Simulation summary

Crystal & Symmetry & Method & Theoretical band gap E$_g$ [eV] \\
\hline
AgIn$_3$Sb$_2$Te$_2$ & P$\bar{4}$m2 & DFT-HSE06 & 0.44 \\